According to TPSS, Ag2PbGeTe4 (Ama2) ((001) biaxial strain, ε = -1.6%) has a harmonic mean of the directional hole effective masses of 0.194 m0, a strain energy of 1.972 meV atom⁻¹ and an average in-plane normal stress (+ tensile, − compressive) of -0.613 GPa.
According to RPBE, TiNbAlC (P-6m2) (uniaxial [0001] strain of +1%) has a density of electronic states g(E) within roughly 0.2 eV on either side of the Fermi level of 0.343 states/eV per atom.
As measured, unstrained WS2 (3R, R3m) has an optical gap of 2.07 eV. According to GW (G0W0@PBEsol), 3R-WS2 (R3m) (+2.4% shear strain between [1-100] and [0001]) has a computed bandgap of 1.4 eV.
At the GW (G0W0@PBE) level, GeSi2 (P-3m1) (uniaxial [1-100] strain of -2.4%) shows a computed direct gap Eg,dir of 1.793 eV.
At the GGA-PBEsol level, Co2PtNiSi4 (Pm) shows a volume per atom of 12 Å3/atom.
At the GGA-PBE level, ZnSO4 (Pnma) (-2% biaxial strain in the (100) plane) shows a strain energy of 3.715 meV atom⁻¹ and an average in-plane normal stress (+ tensile, − compressive) of -2.165 GPa.
At the GGA-PBE level, InGaAl2As2Sb2 (C2) shows a density of 4.658 g cm⁻³, an average nearest-neighbor distance ⟨dNN⟩ of 2.579 Å, a cell length a of 8.620 Å, a b-axis lattice constant of 12.11 Å, a c-axis lattice parameter of 8.629 Å and an interaxial angle β in the conventional cell of 90.04 °.
At the GGA-PBE level, InAl2As3 (P3m1) shows a me* of 0.07 m0.
According to GGA-PBE, tungstic oxide (Cmcm) (shear strain of +3% between the [001] and [100] directions) has a strain energy of 2.591 meV atom⁻¹ and a shear stress of 1.913 GPa.
At the AM05 level, PbSi5N8 (Pm) (remark: doubtful: it includes the strain energy of another functional's geometry) shows an enthalpy of formation of -0.7 eV atom⁻¹.
According to GGA-PBE, cuprous selenide (Fm-3m) (at the lattice parameters of Cu2S) has a bulk modulus B0 of 154 GPa.
According to GGA-PBEsol, ordered PtGe0.5Si0.5 (Pmn2_1) ((010)-plane biaxial strain: +1%, cell clamped out of plane) has a density of electronic states g(E) within roughly 0.2 eV on either side of the Fermi level of 0.256 states/eV per atom.